Relaxed structures from a DFT study of the reaction MoH2Cp2* → MoHCp2* + H* on Si-terminated tetragonal MoSi2(112) precovered with 3.0 (Cp) per nm²

They can include metastable forms and reference structures, such as a clean host or a free molecule. Learned potentials proposed many of the starting structures, and made any amorphous part.

A slab (C25H25Mo32Si80), relaxed in rev-vdW-DF2 with the first 64 atoms held:
162
Lattice="12.8556 0 0 -0.0108 12.8556 0 0 0 27.5" pbc="T T F"
Si 0.033 0.033 6
Si 6.461 0.033 6
Si 3.244 3.247 6
Si 9.672 3.247 6
Si 0.028 6.461 6
Si 6.456 6.461 6
Si 3.239 9.675 6
Si 9.667 9.675 6
Si 4.03 0.817 6.673
Si 10.458 0.817 6.673
Si 0.814 4.031 6.673
Si 7.242 4.031 6.673
Si 4.025 7.245 6.673
Si 10.453 7.245 6.673
Si 0.808 10.459 6.673
Si 7.236 10.459 6.673
Mo 1.63 1.631 7.321
Mo 8.058 1.631 7.321
Mo 4.841 4.845 7.321
Mo 11.269 4.845 7.321
Mo 1.624 8.059 7.321
Mo 8.052 8.059 7.321
Mo 4.836 11.273 7.321
Mo 11.263 11.273 7.321
Si 5.657 2.445 7.968
Si 12.085 2.445 7.968
Si 2.44 5.659 7.968
Si 8.868 5.659 7.968
Si 5.652 8.873 7.968
Si 12.079 8.873 7.968
Si 2.435 12.087 7.968
Si 8.863 12.087 7.968
Si 0.015 0.015 8.641
Si 6.443 0.015 8.641
Si 3.226 3.229 8.641
Si 9.654 3.229 8.641
Si 0.01 6.443 8.641
Si 6.438 6.443 8.641
Si 3.221 9.657 8.641
Si 9.649 9.657 8.641
Mo 4.042 0.829 9.289
Mo 10.47 0.829 9.289
Mo 0.826 4.043 9.289
Mo 7.253 4.043 9.289
Mo 4.037 7.257 9.289
Mo 10.465 7.257 9.289
Mo 0.82 10.471 9.289
Mo 7.248 10.471 9.289
Si 1.642 1.643 9.937
Si 8.069 1.643 9.937
Si 4.853 4.857 9.937
Si 11.281 4.857 9.937
Si 1.636 8.071 9.937
Si 8.064 8.071 9.937
Si 4.847 11.285 9.937
Si 11.275 11.285 9.937
Si 5.639 2.427 10.609
Si 12.066 2.427 10.609
Si 2.422 5.641 10.609
Si 8.85 5.641 10.609
Si 5.633 8.855 10.609
Si 12.061 8.855 10.609
Si 2.417 12.069 10.609
Si 8.845 12.069 10.609
Mo 0.013 0.014 11.245
Mo 6.451 0.017 11.249
Mo 9.655 3.23 11.246
Mo 3.232 9.658 11.246
Mo 9.655 9.667 11.248
Mo 3.224 3.227 11.256
Mo 0.006 6.447 11.271
Mo 6.438 6.451 11.268
Si 10.45 0.812 11.844
Si 0.802 10.451 11.838
Si 7.236 10.454 11.833
Si 4.026 0.813 11.856
Si 0.817 4.021 11.863
Si 7.235 4.03 11.864
Si 4.023 7.241 11.862
Si 10.449 7.242 11.861
Si 8.045 1.642 12.737
Si 11.267 4.844 12.745
Si 11.262 11.271 12.725
Si 1.631 1.639 12.773
Si 4.846 4.848 12.758
Si 1.638 8.048 12.754
Si 8.067 8.064 12.769
Si 4.832 11.302 12.756
Mo 5.622 2.421 13.133
Mo 12.046 2.411 13.143
Mo 2.42 5.63 13.141
Mo 8.847 5.633 13.139
Mo 2.398 12.05 13.138
Mo 5.619 8.841 13.172
Mo 12.044 8.832 13.172
Mo 8.817 12.048 13.183
Si 0.028 0.023 13.841
Si 3.243 3.273 13.849
Si 9.653 3.272 13.828
Si 3.249 9.66 13.839
Si 6.411 0.084 13.863
Si 6.464 6.443 13.869
Si 0.019 6.451 13.868
Si 9.668 9.668 13.857
Si 10.43 0.795 14.307
Si 0.807 10.396 14.294
Si 7.108 10.492 14.279
Si 3.897 0.869 14.445
Si 0.709 4.045 14.453
Si 7.223 3.973 14.464
Si 3.981 7.206 14.479
Si 10.359 7.239 14.472
H 4.781 11.354 16.145
H 1.152 2.626 16.349
C 3.771 0.52 16.387
C 0.745 3.654 16.38
C 7.259 3.767 16.402
C 3.892 7.344 16.427
C 10.314 7.473 16.449
H 1.629 7.568 16.396
H 8.128 8.1 16.422
H 2.725 0.186 16.483
H 7.199 2.666 16.469
H 11.401 3.137 16.63
C 9.162 8.383 16.611
C 4.805 12.343 16.595
H 5.058 4.256 16.684
H 3.985 6.29 16.732
C 2.581 7.982 16.722
H 10.223 6.439 16.803
C 12.233 3.761 16.949
H 9.451 4.07 16.931
H 12.496 7.889 16.896
C 11.479 8.27 16.862
C 6.085 4.475 16.971
H 2.598 4.817 16.988
C 9.635 9.619 16.991
C 8.418 4.364 17.103
C 1.537 4.638 17.146
H 5.955 8.071 17.053
C 4.882 8.246 17.058
C 11.068 9.546 17.148
H 9.033 10.516 17.137
C 4.191 1.649 17.241
C 5.776 0.004 17.424
H 3.616 2.564 17.371
C 2.799 9.137 17.415
H 11.709 10.381 17.429
C 4.226 9.289 17.64
H 2.034 9.839 17.749
H 6.682 12.356 17.731
C 5.382 1.336 17.831
C 12.23 4.741 17.897
C 6.522 5.393 17.88
C 0.713 5.292 18.014
C 7.969 5.321 17.965
H 4.684 10.113 18.184
H 5.951 1.982 18.498
H 11.372 5.064 18.486
H 5.899 6.075 18.457
H 8.582 5.948 18.612
H 1.001 6.103 18.682
